Computed values

According to DFT (r2SCAN), a defect pair of aluminum at the zinc position and lithium at the zinc position in zinc monoselenide (ZnSe) (charge 0, Cs symmetry, atom: the defect's Li, with 4 Se as neighbours) has an on-site IFC along the stiffest principal axis (rest of the lattice fixed) of 3.78 eV/Å², a self-force constant along the middle principal axis with the rest of the lattice frozen of 3.72 eV/Å² and an on-site force constant along the softest direction (all other atoms fixed) of 3.18 eV/Å².
According to HISS, an In vacancy near the interface of pseudomorphic In0.5Ga0.5As on InP(001) (InP side of interface 1, d = 0.8 Å, NN = 2 As + 2 P) (remark: one site in one model; the defect moves or rebonds away from this site; not converged with the cell's size; the same calculation in HSE06 missed its lab check) has a Fermi level position above the In0.5Ga0.5As VBM where the stable charge state changes between +3 and +1 of 0.13 eV and a Fermi level position above the In0.5Ga0.5As VBM where the stable charge state changes between +1 and -2 of 0.66 eV.